First-principles data

## unsupported (011) nanosheet comprising 8 cationic layers of orthorhombic Pbcn-HfO<sub>2</sub>, indexed on a 4.9 × 5.7 × 5.2 Å cell, bare
r2SCAN+rVV10 results
remark: not checked against measurements; the k-mesh can miss a band edge
electron affinity from the bulk CBM, averaged over both surfaces: 2.64 eV

## free pair of neutral nitrogen and rubidium atoms, lowest electronic state found, relative to the separate atoms
scalar-relativistic LDA results
remark: not checked against measurements
pair potential V(r) at r = 1.6 Å: 1.289 eV
pair potential V(r) at r = 1.8 Å: 0.221 eV
pair potential V(r) at r = 2 Å: -0.881 eV
pair potential V(r) at r = 2.2 Å: -1.384 eV

## gas-phase dissociation Rh(MeCp)(cod) → Rh(cod) + MeCp, cod: 1,5-cyclooctadiene
B2GP-PLYP-D3(BJ)//ωB97X-D3(BJ) results
remark: not checked against measurements
BDE(0 K): 4.31 eV

## amorphous InGaZnO4 of low density (5.24 g/cm³), Zn atom (bonded to 4 O; 2.37 Å from the defect) at interstitial H (charge -1; as a hydroxyl; nearest metals Zn at 2.4 Å, Zn at 2.4 Å, Ga at 2.7 Å, In at 3.0 Å and Zn at 3.4 Å)
r²SCAN results
remark: not checked against measurements; a learned potential made the glass; metals trap two of the electrons, and in HSE06 such forms are almost never as stable as charge +1; includes a lasting rearrangement of the glass; without the cell's charged background, about 0.2 eV higher per unit of positive charge; with the core hole its sign may differ
Zn 1s XPS binding energy shift (initial-state approximation) referenced to the mean of all Zn sites in the defect-free film: -0.55 eV
initial-state contribution to the Zn 1s binding energy shift, referenced to the same atom with no defect present: -0.37 eV

## breaking of the germanium-germanium bond in GeH(GeH<sub>3</sub>)(OH)-GeH<sub>3</sub> (a molecular model of germanium) by the HF<sub>2</sub>⁻ ion in water, 3 further explicit waters, etchant at 1 mol/L, direct path with no adduct
ωB97M-V/C-PCM//B3LYP-D4 results
remark: this method missed its lab check; the change with temperature is unreliable; ωB97M-V's barriers for Ge and SiGe are far above those from measured etch rates
base-10 logarithm of the per-bond Eyring rate in s⁻¹ at 80 °C and an etchant concentration of 1 mol L⁻¹: -6.6

## (Na, Y)-codoped w-ZnO with Na on 8.33% and Y on 8.33% of cation sites, stress-free, one quasi-random Zn40Na4Y4O48 cell, single domain
r2SCAN+rVV10 results
remark: this method missed its lab check
d33: 25.3 pm/V
d31: -11.7 pm/V
d15: -17.6 pm/V
effective d33,f of a film clamped by its substrate, along c: 10.13 pm/V

## Ir(CF<sub>3</sub>C(O)CC(CF<sub>3</sub>)O) surface species on the (111) facet of Ir
rev-vdW-DF2 results
nearest-neighbor distance from adsorbate Ir to surface Ir: 2.38 Å
shortest adsorbate-to-substrate O–Ir bond distance: 2.07 Å
shortest adsorbate-to-substrate C–Ir bond distance: 2.09 Å
longest O-C bond length in the adsorbate: 1.41 Å
d<sub>max</sub>(C-C) within the adsorbate: 1.55 Å
Ir–O bond distance in the adsorbate: 1.91 Å

## reaction cyclo[CH(SiH)CHCHCHCH]* → cyclo[CH(Si)CHCHCHCH]* + H* on Si-terminated NiSi<sub>2</sub>(111)
optB88-vdW//rev-vdW-DF2 results
remark: the same calculation in rev-vdW-DF2 missed its lab check
energy barrier for the surface reaction from the adsorbed initial state: 0.74 eV

## bare TiN(100), full inhibitor layer of trimethoxy(propyl)silane (bound by Si(nPr)(OMe)3 → SiC5H13O2* + CH3O*), 1.78 nm² cell, 1.7 molecules per nm²
RPBE//r2SCAN+rVV10 results
remark: r2SCAN+rVV10 missed its lab check on layers' densities and losses; its electronic state is in doubt
average energy change of the reaction per molecule: 0.96 eV
reaction energy of re-inserting the least stable molecule into the layer: 1.68 eV

## SrTiO<sub>3</sub> (strontium titanium oxide) (Pm-3m, No. 221), cubic perovskite structure, in tension along [111], other stresses relaxed
PBEsol results
remark: in r2SCAN the structure is unstable, or nearly so, even before it's strained
true tensile stress at 30% strain: 51.9 GPa
true tensile stress at 32.5% strain: 53.7 GPa
true tensile stress at 35% strain: 55.3 GPa
true tensile stress at 37.5% strain: 56.5 GPa
true tensile stress at 40% strain: 57.3 GPa
true tensile stress at 42.5% strain: 57.7 GPa

## substitutional fluorine impurity (F_O) in amorphous In-Ga-Zn-O of composition In:Ga:Zn = 2:2:1, charge -1, as a fluoride ion, with two electrons trapped near it, with F bonded to Ga at 1.93 Å, Zn at 2.17 Å, In at 2.60 Å
r²SCAN results
remark: a learned potential made the glass; in a larger cell the conduction band may take its electrons
largest harmonic vibrational wavenumber with only the defect atoms free to move: 410 cm^-1
QTAIM charge of that F atom: -0.80 e

## a-Si<sub>3</sub>N<sub>4</sub> (4.3 NH<sub>2</sub>/nm², 4.3 NH/nm²) vs. a-SiO<sub>2</sub> (4.1 OH/nm²), initial uptake of tricarbonyl(trimethylenemethane)ruthenium after the inhibitor butanal (100 Pa; a layer with a one-molecule gap in each cell wherever it stays), precursor at 10 Pa
transition-state theory on r2SCAN+rVV10 (no better than guessing on published processes) results
remark: this method missed its lab check on sticking probabilities; first steps on ideal surfaces, not a film's selectivity; one patch of a glass that a learned potential made; the limits are for a further step that takes 1 s or no time; the reference surface relaxed to a lower form; the slab has a lower form; this approach missed its lab check on selectivity
lower bound of log10 of the Si<sub>3</sub>N<sub>4</sub>-to-SiO<sub>2</sub> uptake-rate ratio at 150 °C: -6.2
lower bound of log10 of the Si<sub>3</sub>N<sub>4</sub>-to-SiO<sub>2</sub> uptake-rate ratio at 250 °C: -6.6
lower bound of log10 of the Si<sub>3</sub>N<sub>4</sub>-to-SiO<sub>2</sub> uptake-rate ratio at 350 °C: -5.3
log10 of the Si<sub>3</sub>N<sub>4</sub>/SiO<sub>2</sub> uptake rate ratio, upper limit, at 150 °C: -2.2
log10 of the Si<sub>3</sub>N<sub>4</sub>/SiO<sub>2</sub> uptake rate ratio, upper limit, at 250 °C: 0.0
log10 of the Si<sub>3</sub>N<sub>4</sub>/SiO<sub>2</sub> uptake rate ratio, upper limit, at 350 °C: 2.2

## Ru(CH<sub>2</sub>C(CH)CH<sub>2</sub>)(CO)<sub>3</sub>* → Ru(CO)<sub>3</sub>* + CH<sub>2</sub>C(CH)CH<sub>2</sub>* on Ru(10-15)
rev-vdW-DF2 results
remark: this method missed its lab check; the barrier may be too low, as DFT didn't follow the whole path
energy barrier for the surface reaction from the adsorbed initial state: 0.42 eV

## fragmentation of an isolated Bi(NH<sub>2</sub>)<sub>2</sub> molecule into Bi(NH<sub>2</sub>)⁻ and NH<sub>2</sub> upon electron attachment
PBE0-D3(BJ)//ωB97X-D3(BJ) results
remark: not checked against measurements
thermochemical threshold E<sub>th</sub>(0 K): 0.97 eV

## bcc Mo(110) / 4 atomic planes of fcc Al(111) / bcc Mo(110) junction, listed from the bottom up, strained by up to 2.8%, close-packed rows parallel
PBEsol results
remark: the same calculation in r2SCAN missed its lab check; an idealized interface; a layer is distorted or partly rebuilt
work of adhesion W<sub>ad</sub> at the Al/upper Mo interface: 4.07 J/m2

## Ruddlesden-Popper phase Sr<sub>3</sub>Zr<sub>2</sub>O<sub>7</sub>, (001) film at +2% biaxial strain, space group Cmc21, the ideal Ruddlesden-Popper cell's axes a ≤ b
PBEsol on r2SCAN+rVV10 geometries results
remark: not checked against measurements
site-averaged aa component of the Sr Born effective charge tensor: 2.42 e
average Born effective charge of Sr along the b axis: 2.42 e
avg. Sr Born effective charge (BEC, cc component): 2.58 e
site-averaged aa component of the Zr Born effective charge tensor: 5.77 e
average Born effective charge of Zr along the b axis: 5.77 e
avg. Zr Born effective charge (BEC, cc component): 5.41 e

## free pair of neutral oxygen and germanium atoms, lowest electronic state found, classical scattering by the repulsive part of the potential, by centre-of-mass energy
scalar-relativistic CCSD(T) results
remark: not checked against measurements
transport cross section at 100 eV: 2.41 Å²
transport cross section at 300 eV: 1.40 Å²
transport cross section at 1000 eV: 0.658 Å²
transport cross section at 3000 eV: 0.296 Å²

## zincblende carborundum, point defect W<sub>Si</sub>, charge +2, no free-carrier scattering, 1e20 defects/cm³
r2SCAN + T-matrix and Boltzmann transport results
remark: this method missed its lab check on dopants that give free carriers
mean rate of pure mass-difference scattering of phonons by defects at 2 THz: 3.2 ns⁻¹
mean rate of pure mass-difference scattering of phonons by defects at 3 THz: 39 ns⁻¹
mean rate of pure mass-difference scattering of phonons by defects at 4 THz: 620 ns⁻¹
mean rate of pure mass-difference scattering of phonons by defects at 6 THz: 140 ns⁻¹
mean rate of pure mass-difference scattering of phonons by defects at 8 THz: 66 ns⁻¹
mean rate of pure mass-difference scattering of phonons by defects at 12 THz: 62 ns⁻¹

## the gas-phase dissociative electron attachment e⁻ + CH3Cl → CH3⁻ + Cl
r2SCAN-D4//ωB97X-D3(BJ) results
remark: not checked against measurements
thermochemical threshold E<sub>th</sub>(0 K): 3.52 eV

## pyrrole adsorbed on hydroxylated α-Al2O3(0001), with 15.3 bridging OH per nm², coverage 0.73 per nm², intact
ωB97M-V//r2SCAN+rVV10 results
remark: not checked against measurements
E<sub>ads</sub> (negative for stable adsorption): -0.66 eV

## gas-phase reaction Ru(CH2CHCHCH2)(CO)3 → Ru(CO)3 + CH2CHCHCH2
ωB97M(2)//PBE0-D3(BJ) results
remark: not checked against measurements
enthalpy of reaction at 298 K: 303.3 kJ mol⁻¹

## ClF<sub>3</sub> on hydroxylated h-La<sub>2</sub>O<sub>3</sub>(0001) (10.0 OH/nm²), coverage 0.83 per nm², reacted: split into F2Cl (on La) and F (on La), 1 Cl-F bond opened
rev-vdW-DF2//r2SCAN+rVV10 results
remark: not checked against measurements; one of several forms of this termination; the surface is metastable, as it has a lower form; other products may be lower
adsorption energy with surface reaction, referenced to the gas-phase molecule (exothermic negative): -4.59 eV

## HfZrO4 (Pc), Au on Hf's site, an ordered alloy, in its lowest form at each charge
DD-r2SCAN results
remark: not checked against measurements
trap level E<sub>t</sub> − E<sub>v</sub> (+/0): 1.56 eV
pressure dependence of the (+1/0) level above E<sub>V</sub>, d(E<sub>T</sub> − E<sub>V</sub>)/dP: -9 meV/GPa
pressure derivative of the (+1/0) level depth below the conduction-band minimum: 23 meV/GPa

## surface decomposition of CH<sub>3</sub>CH(CH<sub>3</sub>)NCH<sub>2</sub>* to CH<sub>3</sub>CH(CH<sub>3</sub>)NCH* + H* on the Si termination of CoSi<sub>2</sub>(111)
RPBE//rev-vdW-DF2 results
remark: not checked against measurements
reaction energy with each species adsorbed separately: -0.38 eV

## gaseous CBrI, name: bromoiodomethylene
r2SCAN-D4//ωB97X-D3(BJ) results
ΔE<sub>elec</sub>(triplet − singlet): 0.29 eV

## AlN (aluminium nitride) (P6<sub>3</sub>mc, No. 186), cubic stacking band of 4 layers on (0001), both faces together
PBEsol on r2SCAN geometries results
remark: not checked against measurements
planar fault energy: 392 mJ/m²

## Si–N bond-breaking reaction between OH⁻ and Si(NH<sub>2</sub>)<sub>2</sub>-NH in the Si3N4 model ring Si(NH<sub>2</sub>)<sub>2</sub>NH(SiH<sub>2</sub>NH)<sub>2</sub> under aqueous conditions, 3 further explicit waters, etchant at 1 mol/L, associative path
r2SCAN-D4/SMD//B3LYP-D4 results
remark: this method missed its lab check
relative Gibbs energy of the pre-reactive complex (25 °C, separated reactants as zero): 26.1 kJ mol⁻¹
Gibbs free energy of the first transition state (Si-O bond formation) relative to the separated reactants at 25 °C: 57.7 kJ mol⁻¹
relative free energy ΔG of the adduct IM1 at 25 °C (separated reactants taken as zero): 33.1 kJ mol⁻¹
Gibbs energy ΔG of transition state 2 (transfer of hydrogen) relative to the infinitely separated reactants at 25 °C: 38.7 kJ mol⁻¹
Gibbs energy ΔG of the 2nd intermediate (addition complex) relative to the infinitely separated reactants at 25 °C: 12.4 kJ mol⁻¹
ΔG(separated reactants → adduct IM3) at 25 °C: 54.4 kJ mol⁻¹

## amorphous SiO<sub>2</sub> surface bearing 4.1 OH groups per nm², reaction O-[C4H12NSi]* + MoO2Cl2 → O-MoOCl2(O[C4H12NSi])* at a full inhibitor layer of bis(dimethylamino)dimethylsilane (bound by SiMe2(NMe2)2 + H* → SiC4H12N* + C2H7N; 2.1 per nm²), 1.45 nm² cell, gas at 10 Pa
transition-state theory on optB88-vdW//r2SCAN+rVV10 results
remark: not checked against measurements; one patch of a glass that a learned potential made; the product can fall back, so it assumes a further step that takes 1 s; the slab has a lower form; with estimated vibrations
log10(r<sub>net</sub> / s⁻¹) per site at 250 °C, competing reactions neglected: -10.8
log10(r<sub>net</sub> / s⁻¹) per site at 400 °C, competing reactions neglected: -10.7
log10(r<sub>net</sub> / s⁻¹) per site at 550 °C, competing reactions neglected: -11.2

## Sb adatom on suspended graphene with a double vacancy in which 4 of the edge carbons are substituted by N, at the transition state for passing through
r2SCAN+rVV10 results
perpendicular distance from the mid-plane of the sheet: 0.00 Å
Sb Bader charge: 1.46 e
m<sub>Hirshfeld</sub>(Sb): 0.72 Bohr magnetons
spin moment of the whole cell (N↑ − N↓): 1 Bohr magnetons
minimum Sb–N distance: 2.11 Å
deformation energy of the sheet: 1.79 eV

## Si–N bond cleavage in Si(NH<sub>2</sub>)<sub>3</sub>-N(SiH<sub>3</sub>)<sub>2</sub> (silicon nitride cluster model) via acid hydrolysis with aqueous H<sub>3</sub>O⁺, 3 further explicit waters, etchant at 1 mol/L, associative path
ωB97M-V/SMD//B3LYP-D4 results
remark: this method missed its lab check
relative Gibbs energy of the pre-reactive complex (25 °C, separated reactants as zero): -17.7 kJ mol⁻¹
Gibbs free energy of the first transition state (Si-O bond formation) relative to the separated reactants at 25 °C: -2.9 kJ mol⁻¹
relative free energy ΔG of the adduct IM1 at 25 °C (separated reactants taken as zero): -19.2 kJ mol⁻¹
ΔG(separated reactants → TS2) at 25 °C with 3 H transfers in TS2: 8.0 kJ mol⁻¹
Gibbs energy ΔG of the 2nd intermediate (addition complex) relative to the infinitely separated reactants at 25 °C: -74.3 kJ mol⁻¹
free energy of TS3 with respect to the isolated reactants at 25 °C for Si–O bond formation with 2 hydrogen transfers: -5.4 kJ mol⁻¹

## Ti(C<sub>2</sub>H<sub>5</sub>)F<sub>3</sub> adsorbate on Al-terminated γ-TiAl (110)
RPBE//rev-vdW-DF2 results
remark: the same calculation in rev-vdW-DF2 missed its lab check
reaction energy to form it from solid titanium and gaseous CH<sub>4</sub>, HF and H<sub>2</sub>: -3.90 eV

## amorphous In-Zn oxide (In:Zn = 5:1), O atom (neighbours In at 2.15 Å (which has 6 O), In at 2.18 Å (5 O), In at 2.20 Å (4 O), In at 2.56 Å (6 O); 3.33 Å from the defect) at an O vacancy (charge +1; the missing O was bonded to 3 In; nearest metals In at 2.1 Å, In at 2.5 Å, In at 2.6 Å, In at 3.1 Å and In at 3.3 Å)
LAK on r2SCAN geometries results
remark: not checked against measurements; a learned potential made the glass; it may ionize in a larger cell; this form is never the stable one in HSE06
oxygen-17 isotropic hyperfine coupling (HFC): -77.0 MHz
smallest-magnitude principal value of the ¹⁷O hyperfine tensor: -67.0 MHz
principal ¹⁷O HFCC (middle in magnitude): -67.0 MHz
¹⁷O HFC tensor principal value of greatest magnitude: -96.0 MHz